First-principles data

compound & symmetry & case & functional & relative volume change [%] \\
\hline
Hf1 S1 Se3 Sn1 & P3m1 & at 2 GPa & HSE06+D3 & -6.852 \\
Ga2 In1 N4 Sc1 & P3m1 & at 3 GPa & DFT-r2SCAN & -1.768 \\
Ca4 Pb1 Te5 & I4/mmm & at 1 GPa & DFT-r2SCAN & -2.323 \\
Co1 Ru1 Si3 V1 & R3m & at 3 GPa & DFT-r2SCAN & -1.510 \\
indium monoxide & I4/mmm & at 4 GPa & DFT-r2SCAN & -3.725 \\
WZ aluminum arsenide & - & at 1 GPa & DFT-r2SCAN & -1.267 \\
Ti4IrAg & P4/mmm & at 4 GPa & DFT-r2SCAN & -2.558 \\
titanium disulfide & P4₂/mnm & at 4 GPa & DFT-r2SCAN & -3.963 \\
Pb1 Sb4 Sn1 Zn2 & I4̄ & at 1.5 GPa & DFT-r2SCAN & -3.053 \\
Ge3 Si5 Sn2 & R3m & at 4 GPa & DFT-r2SCAN & -4.869 \\
C1 Ga1 W2 & P6₃/mmc & at 3 GPa & DFT-r2SCAN & -1.313 \\
ScAlN2 & P4/mmm & at 4.5 GPa & DFT-HSE06 & -1.823 \\